DFT results

| crystal | space group | measured | theory | result |
|---|---|---|---|---|
| Cs₈Sb₂Te | Immm | - | r2SCAN+rVV10 | conduction-band density-of-states effective mass 0.32 m_0; CB effective density of states at room temperature 4.4e+18 cm^-3; energy separation to the next conduction band 0.68 eV; effective mass of holes 1.6 m_0; hole DOS mass mdh 2.4 m_0; effective DOS Nv (T = 300 K) 9.4e+19 cm^-3 |
| ZrGa₆Al | Cmmm | - | r²SCAN | minimum Ga–Ga interatomic distance 2.50 Å; closest Ga–Al contact distance 2.79 Å; closest Zr–Ga contact distance 2.80 Å |
| Cu3TaSe2S2 | Cmm2 | - | r2SCAN with spin–orbit coupling | r2SCAN Eg w/ SOC 1.85 eV |
| SrCa₃Hf₄O₁₂ | Pm | - | r²SCAN | Pugh's ductility index (B/G) 1.70; longitudinal elastic wave velocity (vl) 6.49 km/s; shear-wave speed cs 3.72 km/s; Debye sound velocity vD 4.14 km/s; Debye temperature TD 524 K; minimum lattice thermal conductivity 1.4 W/(m K) |
| Ti₄IrS₈ | C2/m | - | r²SCAN | R(450 nm) 34 %; R(550 nm) 34 %; R(633 nm) 37 %; R(650 nm) 38 % |
| Cu₂Ge | Pnma | - | r²SCAN | Drude plasma frequency 6.76 eV; RMS Fermi velocity 8.87 ×10⁵ m/s; ρλ 10.0 ×10⁻¹⁶ Ω m²; plasma frequency along the direction where it is lowest 6.00 eV; max. plasma freq. 7.28 eV; ρλ product along the best axis 8.83 ×10⁻¹⁶ Ω m² |
| CsSb | P2₁2₁2₁ | band gap 0.8 eV | HSE | calculated minimum vertical gap between the valence and conduction bands 1.12 eV; bandgap calculated with spin–orbit coupling (SOC) 1.07 eV; calculated spin-orbit-corrected direct band-gap energy 1.07 eV |
| Y₂FeCuC | P4/mmm | - | r²SCAN | n(C 2p) per atom summed over filled states 3.5; occupied C 2p band centre relative to EF -3.12 eV |
| CaSc5In6 | Immm | - | r²SCAN | EFG Vzz (Ca) -0.42 ×10²¹ V/m²; asymmetry parameter of the electric field gradient at Ca 0.80; absolute value of the nuclear quadrupole coupling constant of calcium 0.417 MHz; highest-frequency Ca NQR line 0.083 MHz |
| YCuAs₂ | P4/nmm | - | r²SCAN | closest Cu–As contact distance 2.49 Å; minimum As–As interatomic distance 2.75 Å; closest Y–As contact distance 2.94 Å |
| Hf₄NbRu₅ | P4/mmm | - | r²SCAN | compression modulus 216 GPa |
| Ti₅Ru₆Ga | Immm | - | r²SCAN | bare Drude plasma energy 3.52 eV; smallest eigenvalue of the unscreened plasma frequency tensor 3.24 eV; lowest plasmon energy 12.52 eV; solar absorptance of an opaque sample 44 %; daylight transmittance of a 10 nm film 10 %; bandwidth of hyperbolic dispersion 0.00 eV |
| Ti₄Mn₃Co | Pmmm | - | r²SCAN | Drude plasma frequency 4.59 eV; RMS Fermi velocity 3.76 ×10⁵ m/s; ρλ 9.42 ×10⁻¹⁶ Ω m²; plasma frequency along the direction where it is lowest 4.07 eV; max. plasma freq. 4.85 eV; ρλ product along the best axis 7.90 ×10⁻¹⁶ Ω m² |
| C₁₇H₂₀AlNS | P-1 | - | r2SCAN+rVV10 | calculated band gap 2.83 eV |
| Ca₆Sn₂ON | Fm-3m | - | r²SCAN | compression modulus 59 GPa |
| Zr₅HgIn₄ | P4/mmm | - | r²SCAN | density of states at the Fermi level 0.60 per eV per atom |
| HgIn | R-3m | - | r²SCAN | interband imaginary permittivity ε″ at 0.5 eV 39; interband imaginary permittivity ε″ at 0.75 eV 42; interband imaginary permittivity ε″ at 1 eV 17; interband imaginary permittivity ε″ at 1.25 eV 14; interband imaginary permittivity ε″ at 1.5 eV 13; interband imaginary permittivity ε″ at 2 eV 14 |
| NaLiCoBr₄ | I-4 | - | r2SCAN+U+rVV10 | hole effective mass in the ab plane 3.2 m_0; mh* (∥ c) 1.2 m_0 |
| AgCO₃ | C2/c | - | r2SCAN shifted to the HSE06 gap | calculated blueshift of the absorption onset from the bandgap 0.06 eV; lowest photon energy with direct absorption coefficient α_dir ≥ 10 μm⁻¹ 1.88 eV; direct optical absorption coefficient α at λ = 589 nm 66 per μm; limiting efficiency of a 0.5-micrometre-thick solar cell based on the direct absorption spectrum 24.4 % |
| PbMgPuO6 | P-31c | - | r²SCAN | atomic volume 13.4 Å³ per atom |
| Sr₃SnBi₃ | Pnma | - | r2SCAN+rVV10 | density of states at the Fermi level 0.11 per eV per atom |
| MgIn₈Ga₂ | Cmmm | - | r²SCAN | average volume of magnesium atoms by Bader partitioning 9.3 Å³; average volume of indium atoms by Bader partitioning 27.8 Å³; average volume of gallium atoms by Bader partitioning 20.8 Å³ |
| TlPaS₃ | R-3 | - | r2SCAN+rVV10 | n(S 3p) per atom summed over filled states 4.4; occupied S 3p band centre relative to the VBM -2.34 eV |
| BaO₂ | Pnma | BaO2 (I4/mmm): refractive index 1.775 (at 589 nm, middle principal value) | r2SCAN shifted to the HSE06 gap | n(0) 1.84; high-frequency dielectric constant ε∞ 3.39; index of refraction at 589 nm 1.87; zero-frequency electronic birefringence Δn(0) 0.089; double refraction for 589 nm light 0.093; Abbe number 43 |